Simulation summary

## Pd3InSn2 (No. 63), (110) surface, film thickness 12.2 Å
HSE06 results
theoretical energy gap: 0.00 eV

## K2Cd2STeSe (Cm)
HSE06 results
theoretical energy gap: 2.21 eV

## Ge (No. 136), (100) surface, 11.2-Å-thick slab passivated with hydrogen
HSE06 results
theoretical energy gap: 2.16 eV

## AuCu4 (No. 71), (010) surface, film thickness 5.3 Å
BEEF-vdW results
theoretical energy gap: 0.00 eV

## YIrGa (No. 62), (001) surface, film thickness 15.4 Å
HSE06 results
theoretical energy gap: 0.00 eV

## NiAlS2 (No. 122), (110) surface, film thickness 7.3 Å
HSEsol results
theoretical energy gap: 2.53 eV

## Mg2Hg2Te3Se (No. 6)
HSE06 results
theoretical energy gap: 1.17 eV

## Ag7Cu2 (No. 2), (100) surface, film thickness 9.6 Å
PBEsol results
theoretical energy gap: 0.00 eV

## HfTeHI (No. 160), isolated sheet, number of layers: 1
LDA (VWN) results
theoretical energy gap: 1.74 eV

## BaSr2Ca3 (No. 123)
HSE06 results
theoretical energy gap: 0.00 eV

## La3RuIn, film with its surfaces parallel to the (10-10) planes, slab thickness of about 13 Å, surface indexed in the ordered cell
HSE06 results
theoretical energy gap: 0.00 eV

## GeGa2Te4 (No. 82)
HSE06 results
theoretical energy gap: 0.77 eV

## Ba2CaS3 (No. 71), (010) surface, film thickness 12.3 Å
HSE06 results
theoretical energy gap: 3.14 eV

## CuIn2AsS2 (No. 119), (100) surface, film thickness 4.1 Å
HSE12 results
theoretical energy gap: 2.10 eV

## La2Sc4Ge3O2 (No. 139), (101) surface, film thickness 8.4 Å
HSE06 results
theoretical energy gap: 0.00 eV

## SnPbSeTe (No. 5)
PBE0 results
theoretical energy gap: 0.98 eV

## V3PO7 (No. 160)
PBEsol results
remark: doubtful: the gap is so narrow that the bands may be crossed or inverted
theoretical energy gap: 0.14 eV

## Zr4InSiC2 (No. 187)
HSE06 results
theoretical energy gap: 0.00 eV

## LuHOSe (P21/m), (010) surface, 3.9 Å film
HSE06 results
theoretical energy gap: 3.68 eV

## CsLiI2 (P4/nmm)
GW (G0W0@PBEsol) results
theoretical energy gap: 5.02 eV

## CaZnP (C2/m), (001) surface, 18.8 Å film
r²SCAN results
theoretical energy gap: 1.04 eV

## TiSn3O8 (No. 71)
r2SCAN0 results
theoretical energy gap: 4.98 eV

## BeHgZnS3 (No. 44), (100) surface, film thickness 5.6 Å
HSE06 results
theoretical energy gap: 2.39 eV

## CoPt3Ni3 (Imm2)
HISS results
theoretical energy gap: 0.00 eV